Calculated properties

According to MACE-MPA-0 (machine-learned potential), HfSiO4 (space group P-421m) has an energy of formation of -3.1 eV/atom. When HfSiO4 (hafnon (zircon structure), I41/amd) is measured, the formation enthalpy is -2050.6 kJ/mol (298 K, drop solution calorimetry). According to DFT (LDA), L12 LaTl3 (space group Pm-3m) (remark: doubtful: it includes the strain energy of another functional's geometry) has an energy of formation of -0.4 eV/atom. Experimentally, it has a formation enthalpy of -43.27 kcal/mol (AuCu3 type, 298 K, DTA). At the DFT-PBE level, TaVO5 (space group I4mm) shows an energy of formation of -2.4 eV/atom. At the DFT-PBEsol level, SrRuO3 (space group C2/m) (remark: doubtful: it includes the strain energy of another functional's geometry) shows an energy of formation of -1.9 eV/atom. At the DFT-PBE level, SrCuPbO4 (space group I4mm) (remark: doubtful: it includes the strain energy of another functional's geometry) shows an energy of formation of -1.3 eV/atom. According to PBE+U, Sr6Mn2Mo3O18 (space group P1) has an energy of formation of -2.7 eV/atom. At the DFT (LDA) level, CdMnTe2 (space group R3m) (remark: not the ground state) shows an energy of formation of -0.1 eV/atom. According to PET-OMAD-S (machine-learned potential), Pt3PdGe2Si2 (space group Pm) has an energy of formation of -0.6 eV/atom.